First-principles data

| Crystal | Symmetry | Method | V/N [Å3/atom] |
|---|---|---|---|
| intermetallic Ti8Fe6IrPt | I4/mmm | r2SCAN meta-GGA | 13.3 |